We ran r²SCAN on an In atom (neighbours O at 2.12, 2.12, 2.19 and 2.20 Å; H at 1.81 Å; nearest metal Zn at 3.21 Å; 1.81 Å from the defect) at an O vacancy holding two H (charge 0; as two H on metals; the missing O was bonded to 3 Ga; nearest metals Ga at 1.6 Å, Ga at 2.1 Å, Ga at 2.8 Å, Ga at 2.9 Å and Zn at 3.3 Å) in a-InGaZnO4 cooled at a rate of 3 × 10¹² K/s (remark: such values missed their lab check, which had only other elements; a learned potential made the glass; includes a lasting rearrangement of the glass) and found that its quadrupole coupling C_Q of ¹¹⁵In is 214 MHz and its field-gradient asymmetry η is 0.74.